Simulation summary

Within ωB97X-V, the gas-phase reaction Ru(cymene) + C6H5OH → RuH(OC6H5)(cymene) (second reactant: a molecular model of a phenolic hydroxyl; surface modeled: an oxidised carbon mask, or a resist; cymene: p-cymene) is found to have a Hirshfeld charge of Ru in the first reactant of 0.19 e.

gas-phase SiH2Cl2 activation by Ru(CH2CHCH2)2 through oxidative addition to yield Ru(CH2CHCH2)2(SiH2Cl)Cl was studied in ωB97X-D3(BJ), where its Hirshfeld charge of Ru in the first reactant equals 0.36 e, its reacting Si-Cl bond distance in reactant 2 equals 2.04 Å, its MBO of the reacting Si–Cl bond in reactant 2 equals 1.18 and its q_Hirshfeld(Si) in reactant 2 equals 0.35 e.

the gas-phase oxidative addition Ru(cymene) + H2S → RuH(cymene)(SH) (cymene: p-cymene) was studied in ωB97X-V, where its Hirshfeld charge of Ru in the first reactant equals 0.19 e.